First-principles data

Ti2SnN [P63/mmc]
functional: r2SCAN meta-GGA
lattice parameter along the a axis: 3.156 Å
c lattice constant: 13.41 Å

TlCrF<sub>6</sub> [#148]
functional: r2SCAN meta-GGA
lattice parameter along the a axis: 5.075 Å
c lattice constant: 14.28 Å

Sr3AuSn3 [P-1]
functional: r2SCAN meta-GGA
lattice parameter along the a axis: 4.915 Å
lattice parameter b: 6.396 Å
c lattice constant: 15.24 Å

VMo<sub>2</sub>S<sub>4</sub> [#2], tantalum atom occupying a vanadium lattice site, 1/4 substitution
functional: DFT (PBEsol)
lattice parameter along the a axis: 3.137 Å
lattice parameter b: 5.963 Å
c lattice constant: 6.561 Å
average distance from the impurity site to the 6 nearest atoms: 2.447 Å
lattice volume change on a per-atom basis: 1.450 %

InGa<sub>3</sub>PAs<sub>3</sub> [#1], tin atom occupying a gallium lattice site (next to 3 As and 1 P), 1/12 substitution
functional: r2SCAN meta-GGA
lattice parameter along the a axis: 4.075 Å
lattice parameter b: 7.083 Å
c lattice constant: 7.061 Å
average distance from the impurity site to the 4 nearest atoms: 2.642 Å
lattice volume change on a per-atom basis: 2.562 %

AgTlSnF<sub>6</sub> [#149]
functional: r2SCAN meta-GGA
lattice parameter along the a axis: 6.071 Å
c lattice constant: 5.354 Å

Ga<sub>3</sub>Al<sub>2</sub>BAs<sub>6</sub> [#5]
functional: r2SCAN meta-GGA
lattice parameter along the a axis: 5.521 Å
lattice parameter b: 16.59 Å
c lattice constant: 5.527 Å
lattice parameter β (conventional cell): 90.04 deg

MnNb2S6 [C2/m]
functional: r2SCAN+rVV10
remark: not the ground state
lattice parameter along the a axis: 12.04 Å
lattice parameter b: 3.296 Å
c lattice constant: 9.943 Å
ρ: 4.099 g/cm³
mean nearest-neighbor separation: 2.373 Å
lattice parameter β (conventional cell): 117.2 deg

ScHfTe4 [P2/m], Ti substituting for Hf, 1 in 4
functional: r2SCAN+D3(BJ)
lattice parameter along the a axis: 6.621 Å
lattice parameter b: 3.946 Å
c lattice constant: 6.865 Å
average distance from the impurity site to the 6 nearest atoms: 2.784 Å
lattice volume change on a per-atom basis: -1.397 %

Pt<sub>2</sub>Al<sub>3</sub> [#164]
functional: r2SCAN meta-GGA
lattice parameter along the a axis: 4.210 Å
c lattice constant: 5.185 Å
observed: a = 4.208, c = 5.172 Å (Ni2Al3 type)

Sc<sub>3</sub>CuAl<sub>2</sub> [#123]
functional: r2SCAN meta-GGA
lattice parameter along the a axis: 3.231 Å
c lattice constant: 10.68 Å
ρ: 3.759 g/cm³
mean nearest-neighbor separation: 2.871 Å
smallest interatomic separation: 2.794 Å

Y5PtTe4 [Fmmm]
functional: r2SCAN meta-GGA
lattice parameter along the a axis: 6.039 Å
lattice parameter b: 6.042 Å
c lattice constant: 31.13 Å

ZrI<sub>2</sub>, free-standing 2D crystal
functional: DFT (PBEsol)
lattice parameter along the a axis: 3.691 Å
lattice parameter b: 6.779 Å
vertical height h between the lowest and highest atoms: 4.345 Å

half-Heusler HfIrSb, yttrium atom occupying a hafnium lattice site, 1/16 substitution
functional: r2SCAN meta-GGA
lattice parameter along the a axis: 6.316 Å
average distance from the impurity site to the 4 nearest atoms: 2.851 Å
lattice volume change on a per-atom basis: 0.769 %

ZnCu2Ag12 [Immm]
functional: r2SCAN meta-GGA
remark: doubtful: the k-mesh, or the interpolation on it, may be too coarse
lattice parameter along the a axis: 3.954 Å
lattice parameter b: 8.596 Å
c lattice constant: 14.41 Å

InGa<sub>3</sub>Te<sub>3</sub>Se [#156], arsenic atom occupying a selenium lattice site, 1/4 substitution
functional: r2SCAN+D3(BJ)
lattice parameter along the a axis: 4.076 Å
c lattice constant: 16.71 Å
average distance from the impurity site to the 3 nearest atoms: 2.590 Å
lattice volume change on a per-atom basis: -1.077 %